| Compound | Space group | Case | Theory | Electronic density of states near the Fermi level (within about 0.4 eV) [states/eV per atom] |
|---|---|---|---|---|
| Zr$_{3}$AlC$_{2}$ MAX phase | P6$_{3}$/mmc, no. 194 | point defect Mn$_{Zr}$ (6-fold site), 1 of 18 replaced | r2SCAN meta-GGA | 0.296 |